According to r²SCAN molecular dynamics, the recoil ejection of SiF2(OH) from the surface of rearranged form of amorphous SiO2 with OH, then modified (added HF: 4.1 per nm²) (kick along the outward normal to the group SiF2(OH) as a whole, which has 1 Si-O bond to the surface and whose Si lies 2.76 Å below the highest atom, 1.45 nm² cell at 0 K, one trajectory after a recoil of 15.33 eV) (remark: a learned potential made the glass) has a restoring force on SiF<sub>2</sub>(OH) at 131.8 fs of 0.62 eV/Å, a restoring force on SiF<sub>2</sub>(OH) at 200.8 fs of 0.00 eV/Å, a restoring force on SiF<sub>2</sub>(OH) at 271.3 fs of 0.03 eV/Å, a restoring force on SiF<sub>2</sub>(OH) at 343.3 fs of 0.00 eV/Å, a restoring force on SiF<sub>2</sub>(OH) at 418.3 fs of 0.11 eV/Å and a restoring force on SiF<sub>2</sub>(OH) at 494.8 fs of 0.08 eV/Å.